DFT results

r²SCAN gives gallium on the aluminum site near the interface of a-Al2O3 on a-InGa3Zn2O8 (within a-Al2O3, 0.8 Å beyond interface 1, first shell of 6 O) (remark: one site in one model; shallow levels aren't counted) a stable charge across the gap of amorphous InGa3Zn2O8 of 0.00 e.